First-principles data

Within r²SCAN+SOC, La substituting for Y in YNi3Zn2 (space group Cmmm) (1 in 6) is found to have a density of states within about 0.4 eV of the Fermi level of 0.586 states/eV per atom.
Pd at the Pt position (Pd_Pt) in Fe₄Co₂PtNi (space group #123) (1 in 4) was studied in DFT-PBEsol, where its density of states within about 0.4 eV of the Fermi level equals 1.153 states/eV per atom, its spin polarisation near the Fermi level equals -29.38 %, its net spin moment of the cell equals 57.84 μB and its largest spin moment on one atom equals 2.651 μB.
Pt₉Cu₂In (space group #123) was studied in DFT-r2SCAN, where its density of states within about 0.4 eV of the Fermi level equals 0.786 states/eV per atom.
Within HSEsol, Cs₂BiF₆ (space group #164) (remark: doubtful: the average over energy may be far from the value at the Fermi level itself, and can even change the other way) is found to have a density of states within about 0.4 eV of the Fermi level of 0.299 states/eV per atom.
A neutral vacancy on the Al sublattice (V_Al) (site 1 of 4) in Mg₃LaAl₈ (space group #143) (36-atom cell) was studied in LDA+SOC, where its density of states within about 0.4 eV of the Fermi level equals 0.462 states/eV per atom.
Ag at the Fe position (Ag_Fe) (next to 4 Fe and 4 Ge) in Fe₃Ge (space group #225) (16.7% Ag) was studied in DFT (LDA), where its density of states within about 0.4 eV of the Fermi level equals 0.784 states/eV per atom, its spin polarisation near the Fermi level equals -25.81 %, its net spin moment of the cell equals 9.425 μB and its largest spin moment on one atom equals 2.473 μB.
Bi at the Cu position (Bi_Cu) (site 1 of 2) in BaCu₃O₄ (space group #65) (16.7% Bi) was studied in DFT-PBEsol, where its density of states within about 0.4 eV of the Fermi level equals 0.306 states/eV per atom, its spin polarisation near the Fermi level equals -15.86 %, its net spin moment of the cell equals 1.766 μB and its largest spin moment on one atom equals 0.343 μB.
Within HSE12s, Hf₄InN₃ (space group #194) is found to have a density of states within about 0.4 eV of the Fermi level of 0.200 states/eV per atom.
Pd substituting for Ni in Mo7Ni (space group Im-3m) (1 in 4) was studied in TM, where its density of states within about 0.4 eV of the Fermi level equals 0.869 states/eV per atom.
Within r²SCAN+rVV10, Sn substituting for Ir in La5Ir2O12 (space group C2/m) (1 in 4) (remark: doubtful: a missing or small moment may come from starting with too little spin, or none) is found to have a density of states within about 0.4 eV of the Fermi level of 0.311 states/eV per atom.
Nb3Te4 (space group P63/m) was studied in AM05, where its density of states within about 0.4 eV of the Fermi level equals 0.480 states/eV per atom.
A neutral vacancy on the Au sublattice (V_Au) (site 2 of 2) in MnPd₁₂Au₃ (space group #123) (32-atom cell) was studied in DFT-r2SCAN, where its density of states within about 0.4 eV of the Fermi level equals 1.002 states/eV per atom, its spin polarisation near the Fermi level equals -12.50 % and its largest spin moment on one atom equals 4.309 μB.
C15 TaCr₂ was studied in GAM, where its density of states within about 0.4 eV of the Fermi level equals 1.065 states/eV per atom.
ScTiPd₆ (space group #123) was studied in DFT-PBEsol, where its density of states within about 0.4 eV of the Fermi level equals 0.530 states/eV per atom.
SrAu4As2 (space group P42/mnm) was studied in GAM, where its density of states within about 0.4 eV of the Fermi level equals 0.280 states/eV per atom.
Within PBEsol+D3(BJ), Na at the Mg position (Na_Mg) in MgAuBiTe₃ (space group #11) (1 in 4) is found to have a density of states within about 0.4 eV of the Fermi level of 0.122 states/eV per atom.